- monoclinic AsSn₃Te₂ (C2/m), (001) surface plane, 19.7 Å thick: HISS+SOC (remark: doubtful: it includes the strain energy of another functional's geometry) surface formation energy 0.2 J/m^2
- rhombohedral Mg₂Pb₃S₃Se₂ (R3m), (11-20) surface plane, 8.1 Å thick: DFT-HSE06 (remark: doubtful: the cells may differ in a second way, such as a distortion that only some of them made, so their differences needn't come from the stated change) IP 5.5 eV
- tetragonal RhSn₄ (I4₁/acd), (001) surface plane, 11.6 Å thick: DFT-HSE06 DOS within ~0.2 eV of EF 0.370 states/eV per atom
- tetragonal InPt₉Sn₂ (P4/mmm), neutral vacancy on the Pt sublattice (site 3 of 4), 24-site supercell: DFT-r2SCAN mean outward displacement of first-shell atoms from the defect site -0.026 Å, maximum host-atom displacement 0.047 Å
- tetragonal AlCo₂Ir (P4/mmm): MS-PBEl (remark: doubtful: it includes the strain energy of another functional's geometry) formation energy -0.2 eV atom⁻¹
- hexagonal C₂PSnTa₄ (P-6m2), (11-20) surface plane, 6.5 Å thick: WC work function 4.1 eV
- wurtzite indium arsenide, Au substituting for In, 1/18 substitution: DFT (LDA) (remark: doubtful: it includes the strain energy of another functional's geometry) substitution energy 1.5 eV
- La5RuSn2 (Pbam), (010) surface, 18.7 Å film: DFT-r2SCAN mean nearest-neighbor separation 2.989 Å, extent of the slab's atomic coordinates along the surface normal 17.34 Å, minimum interatomic distance 2.586 Å
- cubic AgPd₂Sn (Fm-3m), Ni substituting for Pd, 12.5% Ni-doped: DFT-PBEsol DOS within ~0.4 eV of EF 0.426 states/eV per atom
- tetragonal AlBaPdSi₂ (I-4m2), La substituting for Ba, 1/5 substitution: DFT-PBEsol DOS within ~0.4 eV of EF 0.247 states/eV per atom
- trigonal ordered MoS₀.₂₅Se₁.₂₅Te₀.₅ (P3m1), neutral vacancy on the Mo sublattice (site 4 of 4), 36-site supercell: HSE06+D3(BJ) (remark: doubtful: the moment doesn't fit the electron count, so bands are partly filled on this k-mesh) theoretical HOMO-LUMO gap 0.000 eV, total magnetic moment per cell 1 μB, maximum local spin moment 0.207 μB
- cubic F₆MoSr (Fm-3m): DFT-r2SCAN unit-cell edge length a 8.735 Å
- rhombohedral ordered Si₀.₅Ge₀.₅SbSe₃ (R3): PET-OMat-S+D3(BJ) (machine-learned potential) formation energy -0.3 eV atom⁻¹
- tetragonal Cu₃GaGe₄La₂ (P-4m2), neutral Cu antisite on the Ge site (site 1 of 3), 30-site supercell: DFT-r2SCAN DOS within ~0.4 eV of EF 0.288 states/eV per atom
- tetragonal AgGaZn₂ (P4/mmm), Cu substituting for Zn, 1/16 substitution: BEEF-vdW (remark: doubtful: it includes the strain energy of another functional's geometry) substitution energy -0.1 eV
- orthorhombic TaTi₃W₄ (Cmm2): r²SCAN+SOC DOS within ~0.2 eV of EF 1.122 states/eV per atom
- hexagonal N₄Ta₃V (P-6m2), neutral Ta antisite on the vanadium site, 32-site supercell: PBEsol+DMFT largest long-lived d-shell local moment in the paramagnetic state 0.032 μB, largest instantaneous d-electron local moment 1.677 μB
- V3PdCu (I4mm), neutral Pd vacancy, 25-atom cell: BEEF-vdW DOS within ~0.4 eV of EF 0.965 states/eV per atom
- rhombohedral H₆SnSr (R-3): DFT-r2SCAN optical absorption threshold at 10 per micron 3.398 eV, R(589 nm) 16.62 %, index of refraction at 589 nm 2.377, optical constant k at λ = 589 nm 0.000, index of refraction at 193 nm 2.019, optical constant k at λ = 193 nm 1.899
- cubic CsH₆KSi (F-43m), neutral native K interstitial, 72-site supercell: DFT-PBEsol (remark: doubtful: the moment doesn't fit the electron count, so bands are partly filled on this k-mesh) total magnetic moment per cell 0.750 μB, maximum local spin moment 0.008 μB
- Hf2InB2 (Cmmm), (110) surface, 6.1 Å film: DFT-r2SCAN surface formation energy 2.3 J/m^2
- monoclinic B₈FeMo₆V (Cm): DFT-r2SCAN DOS within ~0.4 eV of EF 0.457 states/eV per atom, spin polarization near the Fermi level -5.74 %, maximum local spin moment 2.564 μB
- tetragonal SbTaTi (I4/mmm), (100) surface plane, 6.0 Å thick: DFT-PBEsol DOS within ~0.2 eV of EF 1.145 states/eV per atom
- triclinic ordered Cd₀.₂₅Zn₀.₁₂₅Hg₀.₆₂₅S₀.₇₅Se₀.₂₅ (P1): DFT-PBEsol cell volume per atom 25 Å³/atom